Simulation summary

germanium-doped cubic BN (space group F-43m), 6.25% N-site substitution, 5.3×10²¹ cm⁻³, non-SOC calculation, ordered array of charge-neutral dopants, undoped r2SCAN cell parameters, dopant point group -43m by r2SCAN (remark: not checked against measurements; another form is close in energy, and other methods may prefer it; its carriers are neither clearly free nor bound; the valence band edge is ill-defined) => calculated mean energy of the majority-spin in-gap impurity band above the valence band maximum 1.47 eV, calculated lowest energy of the dopant-induced majority-spin band in the gap, referenced to the top of the valence band 1.04 eV, calculated in-gap impurity band (IB) upper edge for majority spin (VBM = 0) 2.05 eV, in-gap impurity band filling (majority spin) 99 %, in-gap IB weight on Ge (majority spin, ↑) 34 %, proportion of the impurity-induced majority-spin gap states on the germanium atom's nearest neighbours 28 %
F-43m AlSb containing 5.4×10²⁰ cm⁻³ of Ge_Al defects (3.12% of Al sites), ordered neutral dopants, r2SCAN+rVV10 lattice parameters of the pristine host, spin-orbit coupling neglected by LAK on r2SCAN geometries (remark: not checked against measurements) => calculated mean energy of the majority-spin in-gap impurity band above the valence band maximum 1.15 eV, calculated lowest energy of the dopant-induced majority-spin band in the gap, referenced to the top of the valence band 0.79 eV, calculated in-gap impurity band (IB) upper edge for majority spin (VBM = 0) 1.26 eV, in-gap impurity band filling (majority spin) 95 %, in-gap IB weight on Ge (majority spin, ↑) 20 %, proportion of the impurity-induced majority-spin gap states on the germanium atom's nearest neighbours 51 %
diamond (Fd-3m) with Ga on 0.781% of the C sites (1.4×10²¹ cm⁻³), periodic array of neutral dopants, at the undoped r2SCAN lattice, no spin-orbit coupling by r2SCAN (remark: not checked against measurements; its carriers are neither clearly free nor bound; the valence band edge is ill-defined) => calculated mean energy of the majority-spin in-gap impurity band above the valence band maximum 0.19 eV, calculated lowest energy of the dopant-induced majority-spin band in the gap, referenced to the top of the valence band -0.01 eV, calculated in-gap impurity band (IB) upper edge for majority spin (VBM = 0) 0.48 eV, in-gap impurity band filling (majority spin) 91 %, in-gap IB weight on Ga (majority spin, ↑) 19 %, proportion of the impurity-induced majority-spin gap states on the gallium atom's nearest neighbours 27 %
cubic SiC (3C, F-43m) with 3.12% of the silicon atoms replaced by manganese (1.5×10²¹ cm⁻³), periodic charge-neutral doping, pristine r2SCAN lattice constants, SOC not included by r2SCAN (remark: not checked against measurements) => calculated mean energy of the majority-spin in-gap impurity band above the valence band maximum 1.47 eV, calculated lowest energy of the dopant-induced majority-spin band in the gap, referenced to the top of the valence band 1.26 eV, calculated in-gap impurity band (IB) upper edge for majority spin (VBM = 0) 1.63 eV, in-gap impurity band filling (majority spin) 33 %, in-gap IB weight on Mn (majority spin, ↑) 47 %, proportion of the impurity-induced majority-spin gap states on the manganese atom's nearest neighbours 25 %
F-43m AlP containing 7.6×10²⁰ cm⁻³ of Si_P defects (3.12% of P sites), non-SOC calculation, ordered array of charge-neutral dopants, undoped r2SCAN cell parameters, dopant point group -43m by LAK on r2SCAN geometries (remark: not checked against measurements; another form is close in energy, and other methods may prefer it; its carriers are neither clearly free nor bound; the valence band edge is ill-defined) => calculated mean energy of the majority-spin in-gap impurity band above the valence band maximum 0.11 eV, calculated lowest energy of the dopant-induced majority-spin band in the gap, referenced to the top of the valence band 0.00 eV, calculated in-gap impurity band (IB) upper edge for majority spin (VBM = 0) 0.21 eV, in-gap impurity band filling (majority spin) 99 %, in-gap IB weight on Si (majority spin, ↑) 17 %, proportion of the impurity-induced majority-spin gap states on the silicon atom's nearest neighbours 12 %
Mg-doped 4H-SiC (P6₃mc, 1.56% of C sites substituted, 7.6×10²⁰ cm⁻³), neutral periodic dopants at a hexagonal site (4 Si neighbours), undoped r2SCAN lattice, m site symmetry, no spin-orbit by r2SCAN (remark: not checked against measurements; another form is close in energy, and other methods may prefer it) => calculated mean energy of the majority-spin in-gap impurity band above the valence band maximum 1.43 eV, calculated lowest energy of the dopant-induced majority-spin band in the gap, referenced to the top of the valence band 1.15 eV, calculated in-gap impurity band (IB) upper edge for majority spin (VBM = 0) 1.68 eV, in-gap impurity band filling (majority spin) 100 %, in-gap IB weight on Mg (majority spin, ↑) 6 %, proportion of the impurity-induced majority-spin gap states on the magnesium atom's nearest neighbours 37 %
α-Ga₂O₃ (R-3c) doped with Mo on 6.25% of the Ga sites (2.6×10²¹ cm⁻³), periodic charge-neutral doping, pristine r2SCAN lattice constants, SOC not included by HSE06 on r2SCAN geometries (remark: not checked against measurements) => calculated mean energy of the majority-spin in-gap impurity band above the valence band maximum 2.78 eV, calculated lowest energy of the dopant-induced majority-spin band in the gap, referenced to the top of the valence band 2.72 eV, calculated in-gap impurity band (IB) upper edge for majority spin (VBM = 0) 2.91 eV, in-gap impurity band filling (majority spin) 100 %, in-gap IB weight on Mo (majority spin, ↑) 78 %, proportion of the impurity-induced majority-spin gap states on the molybdenum atom's nearest neighbours 14 %
AlN (P63mc) with Ge on 6.25% of the Al sites (3.0×10²¹ cm⁻³), periodic array of neutral dopants, at the undoped r2SCAN lattice, no spin-orbit coupling by HSE06 on r2SCAN geometries (remark: not checked against measurements; its carriers are neither clearly free nor bound) => calculated mean energy of the majority-spin in-gap impurity band above the valence band maximum 4.89 eV, calculated lowest energy of the dopant-induced majority-spin band in the gap, referenced to the top of the valence band 3.80 eV, calculated in-gap impurity band (IB) upper edge for majority spin (VBM = 0) 5.50 eV, in-gap impurity band filling (majority spin) 89 %, in-gap IB weight on Ge (majority spin, ↑) 37 %, proportion of the impurity-induced majority-spin gap states on the germanium atom's nearest neighbours 49 %
F-43m GaAs containing 3.4×10²⁰ cm⁻³ of Pb_Ga defects (1.56% of Ga sites), periodic charge-neutral doping, pristine r2SCAN lattice constants, SOC not included by TASK on r2SCAN geometries (remark: not checked against measurements) => calculated mean energy of the majority-spin in-gap impurity band above the valence band maximum 1.33 eV, calculated lowest energy of the dopant-induced majority-spin band in the gap, referenced to the top of the valence band 0.97 eV, calculated in-gap impurity band (IB) upper edge for majority spin (VBM = 0) 1.42 eV, in-gap impurity band filling (majority spin) 93 %, in-gap IB weight on Pb (majority spin, ↑) 27 %, proportion of the impurity-induced majority-spin gap states on the lead atom's nearest neighbours 47 %
tin-doped 2H-MoSe₂ (P63/mmc) at a doping level of 6.7×10²⁰ atoms/cm³ (4.17% Mo-site substitution), layered bulk, periodic dopants (q = 0), undoped r2SCAN+rVV10 cell, w/o SOC by TASK on r2SCAN+rVV10 geometries (remark: not checked against measurements) => calculated mean energy of the majority-spin in-gap impurity band above the valence band maximum 1.11 eV, calculated lowest energy of the dopant-induced majority-spin band in the gap, referenced to the top of the valence band 0.90 eV, calculated in-gap impurity band (IB) upper edge for majority spin (VBM = 0) 1.20 eV, in-gap impurity band filling (majority spin) 0.0 %, in-gap IB weight on Sn (majority spin, ↑) 0.0 %, proportion of the impurity-induced majority-spin gap states on the tin atom's nearest neighbours 2 %
chlorine-doped 2H-MoS₂ (P63/mmc) at a doping level of 5.8×10²⁰ atoms/cm³ (1.56% S-site substitution), layered bulk, q = 0 dopants in a periodic supercell, cell fixed at the host r2SCAN+rVV10 lattice, dopant site m, spin-orbit coupling not included by LAK on r2SCAN+rVV10 geometries (remark: not checked against measurements; another form is close in energy, and other methods may prefer it) => calculated mean energy of the majority-spin in-gap impurity band above the valence band maximum 0.57 eV, calculated lowest energy of the dopant-induced majority-spin band in the gap, referenced to the top of the valence band 0.53 eV, calculated in-gap impurity band (IB) upper edge for majority spin (VBM = 0) 0.61 eV, in-gap impurity band filling (majority spin) 100 %, in-gap IB weight on Cl (majority spin, ↑) 9 %, proportion of the impurity-induced majority-spin gap states on the chlorine atom's nearest neighbours 63 %
Al-doped 4H-SiC (P6₃mc, 0.781% of C sites substituted, 3.8×10²⁰ cm⁻³), periodic supercell, dopant charge state q = 0, k site next to 4 Si, undoped r2SCAN cell parameters, site point group 3m, SOC not included by r2SCAN (remark: not checked against measurements; another form is close in energy, and other methods may prefer it) => calculated mean energy of the majority-spin in-gap impurity band above the valence band maximum 0.89 eV, calculated lowest energy of the dopant-induced majority-spin band in the gap, referenced to the top of the valence band 0.66 eV, calculated in-gap impurity band (IB) upper edge for majority spin (VBM = 0) 1.07 eV, in-gap impurity band filling (majority spin) 100 %, in-gap IB weight on Al (majority spin, ↑) 20 %, proportion of the impurity-induced majority-spin gap states on the aluminum atom's nearest neighbours 29 %